Calculated properties

r²SCAN+rVV10 run on otherwise clean Si(001)-2×1, with its top layer of Ge, reaction B(C2H5)2* → BC2H5* + H* + C2H4(g) (β-hydride elimination; the group's β H atom goes to a surface Ge atom that is three or more bonds from its site) at the two atoms of one dimer (Ge-B(C2H5)2 and Ge-H), 2.36 nm² cell finished: zero-point correction to ΔE_rxn, to the separated products = -0.23 eV
r²SCAN+rVV10 run on (2×1)-reconstructed Si(100) surface with each dimer atom capped by a single H, etch step (*Si)2(*SiH)SnH + H(g) → (*Si)(*SiH)SnH2 + *Si• (H• breaking the Sn-Si back bond, from the Sn side; Sn in place of the reacting Si atom), simulation cell of 1.18 nm² finished: ZPE correction to the reaction energy (separated reactants → product) = 0.16 eV